Calculated properties

Formula & Symmetry & System & Functional & Remark & Result \\
\hline
In-Zn-O in the amorphous phase (In:Zn at. ratio 1:5) & - & O atom (of a hydroxyl; neighbours Zn at 1.93 Å (which has 4 O), Zn at 1.97 Å (4 O); H at 0.982 Å; 0.98 Å from the defect) at interstitial H (charge +1; as a hydroxyl; nearest metals Zn at 2.4 Å, Zn at 2.6 Å, Zn at 2.6 Å, Zn at 2.8 Å and Zn at 2.9 Å) & r²SCAN ΔSCF & a learned potential made the glass; includes a lasting rearrangement of the glass; without the cell's charged background, about 0.2 eV higher per unit of positive charge & core-level O 1s binding-energy shift (relative to its element's mean in the defect-free film) 0.77 eV \\
amorphous InGaZnO4 with 6.9 OH/nm² & - & band of the bend of OH bonded to Ga and In (the lower in wavenumber of 2 such; one mode per cell) at the reacting site before the step O-AlCl2* + H2O → O-AlCl(OH)* + HCl (earlier: AlCl3 monomer binds at O-H and loses Cl as HCl), 1.2 nm² surface cell & PBEsol & such values missed their lab check in r2SCAN+rVV10; one small patch, and a learned potential made the glass & harmonic wavenumber 852 cm-1 \\
gaseous RuH(CO) & - & name: carbonylhydridoruthenium & G0W0@ωB97X-D3(BJ)//ωB97X-D3(BJ) & not checked against measurements & binding energy of occupied level 1 (counted from the highest, with levels of like energy grouped) 7.9 eV; binding energy of occupied level 2 (counted from the highest, with levels of like energy grouped) 8.4 eV; binding energy of occupied level 3 (counted from the highest, with levels of like energy grouped) 8.4 eV; binding energy of occupied level 4 (counted from the highest, with levels of like energy grouped) 8.7 eV; binding energy of occupied level 5 (counted from the highest, with levels of like energy grouped) 9.1 eV; binding energy of occupied level 6 (counted from the highest, with levels of like energy grouped) 11.1 eV \\
monoclinic HfO2 & P21/c & N on O's site next to Sn on Hf's site, charge 0, spin 1/2, on the O site with 3 Hf at a mean 2.08 Å, about C1 symmetry, nucleus: O with 4 Hf at 2.14 to 2.25 Å, 3.0 Å from the atom with the most spin & DD-PBE0 on HSE06 geometries & this charge is never the stable one & isotropic ¹⁷O hyperfine coupling a -4.28 MHz; axial ¹⁷O hyperfine coupling b (A∥ = a + 2b) -2.23 MHz; quadrupole coupling eQVzz/h of ¹⁷O -0.75 MHz; net spin on the atom (in its Voronoi cell) 0.013 electrons \\
amorphous In-Ga-Zn oxide (In:Ga:Zn = 3:2:1) & - & In atom (bonded to 6 O; 3.61 Å from the defect) at interstitial H (charge -1; as a hydroxyl; nearest metals Ga at 2.4 Å, In at 2.7 Å, Ga at 2.8 Å, Ga at 3.0 Å and Ga at 3.0 Å) & HSE06 on r²SCAN geometries & such values missed their lab check, which had only other elements; a learned potential made the glass; metals trap two of the electrons, and in HSE06 such forms are almost never as stable as charge +1 & quadrupole coupling C_Q of ¹¹⁵In -301 MHz \\
bilayer of WSiGeN4 (N-Ge-N-W-N-Si-N from the bottom) on MoSi2N4 in AbBcBbA AcCbCcA stacking & - & stacking written from the bottom layer up, anion sites capitalized, lattice mismatch fully accommodated by strain & HSE06-D3(BJ) on r²SCAN+rVV10 geometries & not checked against measurements & electrostatic potential step (vacuum above minus below) 560.5 mV \\
amorphous CaMgSi2O6 & - & reaction Si-O + HF → Si-F + H-O of one molecule with one Si-O bond, lowest found in a search over such bonds & PBE0-D3(BJ) on r²SCAN+rVV10 geometries & the same calculation in r2SCAN+rVV10 missed its lab check on reaction energies; a learned potential made the glass; the search is unsure in glasses with a metal & reaction energy (from the free gas and the empty glass, negative if favourable) -1.27 eV \\
AlCl2I adsorbed on θ-CuAl2(101) (Al/Cu-terminated) & - & - & r²SCAN+rVV10//rev-vdW-DF2 & the same calculation in rev-vdW-DF2 missed its lab check & adsorption energy (negative if bound) -1.91 eV; formation energy (against Al(s), HCl(g), HI(g) and H2(g)) -4.93 eV \\